{"formula": "Y2Sc5GaN8", "sg": "C222", "case": "neutral N interstitial, 32-atom cell", "xc": "r2SCAN meta-GGA", "largest host-atom relaxation distance [Å]": 1.061}
{"formula": "zirconium lead selenide (Zr5Pb3Se)", "sg": "P6_3/mcm, No. 193", "case": "neutral interstitial Pb (Pb_i), supercell size: 36 atoms", "xc": "r2SCAN meta-GGA", "largest host-atom relaxation distance [Å]": 2.429}
{"formula": "LaHf2Ir2 intermetallic", "sg": "I4/mmm, No. 139", "case": "neutral interstitial La (La_i), supercell size: 25 atoms", "xc": "r2SCAN meta-GGA", "largest host-atom relaxation distance [Å]": 0.632}
{"formula": "Ba4SbS2", "sg": "P2_1/m, No. 11", "case": "neutral H at an interstitial site (H_i), supercell size: 28 atoms", "xc": "r2SCAN meta-GGA", "largest host-atom relaxation distance [Å]": 0.123}
{"formula": "Mg2TiSn", "sg": "P4/mmm", "case": "neutral N interstitial, 32-atom cell", "xc": "r2SCAN meta-GGA", "largest host-atom relaxation distance [Å]": 0.160}
{"formula": "ordered Ge1.75Si0.25C", "sg": "P3m1, No. 156", "case": "neutral C vacancy defect (Vac_C) (site 4 of 4), supercell size: 36 atoms", "xc": "r2SCAN meta-GGA", "largest host-atom relaxation distance [Å]": 0.249}
{"formula": "Nb2W2S7Te", "sg": "P3m1, No. 156", "case": "neutral O at an interstitial site (O_i), supercell size: 36 atoms", "xc": "r2SCAN+D3(BJ)", "remark": "doubtful: the cells may differ in a second way, such as a distortion that only some of them made, so their differences needn't come from the stated change", "largest host-atom relaxation distance [Å]": 1.473}
{"formula": "2H-ZnS", "case": "neutral Cu at an interstitial site (Cu_i), supercell size: 36 atoms", "xc": "r2SCAN meta-GGA", "largest host-atom relaxation distance [Å]": 0.096}